First-principles data

When Pt₂RhSc₄Zn(10-10) (R-3m, No. 166) (6.6 Å thick) is calculated with r2SCAN, the mean distance to the nearest neighbour is 2.669 Å, the distance between the film's outermost nuclei is 5.514 Å and the shortest distance between two atoms is 2.548 Å.
We ran PBEsol on a neutral Si vacancy in CaZnSi (P63/mmc) (24-atom cell) and found that its density of states within about 0.4 eV of the Fermi level is 0.373 states/eV per atom.
When C₂SSiTi₄ (Amm2, No. 38) is calculated with vdW-DF3-opt2, the calculated band gap is 0.00 eV.
When neutral Liᵢ in Cr₂F₈MnZn (C2/m, No. 12) (24-atom host supercell) is calculated with vdW-DF2 (remark: not the ground state), the net spin moment of the cell is 25 μB and the largest spin moment on one atom is 4.545 μB.
When Al₂MoN₄W(11-20) (P3m1, No. 156) (7.5 Å thick) is calculated with r2SCAN, the work function is 3.73 eV.
When Al₃Nb₂Ru₆Ti (Immm, No. 71) is calculated with PBEsol (remark: without LO-TO splitting), the highest zone-center phonon frequency is 344 cm-1.
When Fe₂NiPd₂Pt₅ (P1, No. 1) is calculated with PET-OMat-S (machine-learned potential), the formation energy is -0.15 eV/atom.
We ran PBEsol on Zr substituting for Ca in cubic antiperovskite Ca3GeO (Pm-3m) (1 in 21) (remark: doubtful: the moment doesn't fit the electron count, so bands are partly filled on this k-mesh) and found that its net spin moment of the cell is 1.703 μB and its largest spin moment on one atom is 0.541 μB.
We ran r2SCAN on Ag₃AlCa₂Sn₄ (P-4m2, No. 115) and found that its density of states within about 0.4 eV of the Fermi level is 0.207 states/eV per atom.
We ran PBEsol on AlN₄ScY₂ (C2/m, No. 12) and found that its lattice constant a is 10.68 Å, its lattice constant b is 3.236 Å, its lattice constant c is 5.662 Å, its density is 5.259 g/cm³, its mean distance to the nearest neighbour is 2.241 Å and its β of the conventional cell is 99.32 °.
We ran HSE06 on neutral v_Sr (next to 4 H and 5 O) in AlHO₃Sr₂ (I4mm, No. 107) (35-atom host supercell) and found that its calculated widest gap near the Fermi level is 4.510 eV, its calculated gap between filled and empty levels is 0.000 eV, its net spin moment of the cell is 2 μB and its largest spin moment on one atom is 0.296 μB.
We ran r2SCAN on In substituting for Si (next to 8 Mn and 6 Si) in Mn3Si4 (I4/mmm) (1 in 20) (remark: doubtful: the cells may be in different spin or electronic states, so their differences needn't come from the stated change) and found that its density of states within about 0.4 eV of the Fermi level is 0.284 states/eV per atom, its spin polarisation near the Fermi level is -32.58 %, its net spin moment of the cell is 5.153 μB and its largest spin moment on one atom is 1.725 μB.